First-principles data

crystal, system, method, remark, vacuum-referenced O 1s core-level binding energy calibrated against one experimental peak [eV], ΔE_B(O 1s) relative to the substrate line [eV]
fluorine-terminated (101) surface of α-cristobalite SiO2 with 4.9 F atoms/nm², surface O atom (bonded to 2 Si; 1.4 Å below the surface's top heavy atom; one of 4 alike), HSE06 ΔSCF on r²SCAN+rVV10 geometries, "its lab check passed, but had no case like this", 539.24, 0.27